First-principles data

According to GGA-PBEsol, tin replacing niobium (Sn(Nb)) in NbEuNaKO₅ (space group P4/nmm) (1 in 4) has a theoretical widest gap near the Fermi level of 2.417 eV and a theoretical gap between filled and empty levels of 0.000 eV.
According to r²SCAN, a Mo₄V₃(1 0 0) slab (space group I4/mmm) (7.6 Å film) has a surface energy of 3.35 J/m2.
According to r²SCAN+D3(BJ), a neutral palladium vacancy (V(Pd)) in Cu₅Pd₄ (space group Immm) (27-atom cell, Cu-rich) has a formation energy of 1.46 eV.
According to HSE, Rb₂AsSnH (space group P2₁/m) has a theoretical band gap of 1.08 eV.
According to HSE, an ordered YCuGe₀.₅Sn₀.₅(11-20) slab (space group P3m1) (4.4 Å film) (remark: doubtful: it includes the strain energy of another functional's geometry) has a surface energy of 1.28 J/m2.
At the HSE level, a BiCaLi(1 0 0) slab (space group Pnma) (11.5 Å film) shows a theoretical smallest direct gap of 0.898 eV.
According to r²SCAN+rVV10, an AuBa₂(1 0 0) slab (space group I4/mcm) (7.8 Å film) has a surface energy of 0.34 J/m2.
At the HISS level, the (100) surface of beta-RbCrCl3 (space group C2/m) (6.0 Å film) (remark: not the ground state) shows an electron affinity of 1.48 eV.